DFT results

Formula	Space group	Method	Result
tetragonal CuBaSeF	P4/nmm	r2SCAN	∂Eg/∂p -8.3 meV/GPa; calculated ∂Eg/∂(ln V) 0.50 eV; calculated rate of change of the minimum vertical gap with the natural logarithm of volume 0.50 eV; bulk modulus 59.9 GPa
monoclinic Pd3NiTiZr2As4	Pm	r2SCAN	V/N 17 Å³ per atom
La3Au2Ga4	C2/m	r2SCAN	N(EF) 0.50 per eV per atom
tetragonal Ga2Ni6N	P4/mmm	r2SCAN	spectral width of the hyperbolic regime 0.00 eV; average interband dielectric loss factor ε″ over the 800–2500 nm band 39
trigonal Mn7Ti5	P-3m1	r2SCAN	saturation magnetisation μ_0M_s 0.51 T; spin polarisation P(EF) 6 %
orthorhombic Ru2CaSi2	Fddd	r2SCAN	wavelength at the reflectance minimum 580 nm; reflectance at the dip 40 %
monoclinic Mn17Zr2	Cm	r2SCAN	V/N 15 Å³ per atom
tetragonal MnTlBrCl2	P4/mmm	r2SCAN+U+rVV10	electron band mass 0.39 m_0
CeZrSe4	C2/m	r2SCAN+rVV10	me* along b 6.9 m_0; conduction-band effective mass at 6° from the c axis 21 m_0
monoclinic NbCo3O8	Cc	r2SCAN+U	E_f -1.5 eV atom⁻¹
orthorhombic Rh3Co3Ta2	Pmmm	r2SCAN	C11 377 GPa; C12 217 GPa; C13 193 GPa; C22 354 GPa; C23 187 GPa; C33 256 GPa
orthorhombic BaH2P2O6·2H2O	C2221	r2SCAN	electron band mass 0.96 m_0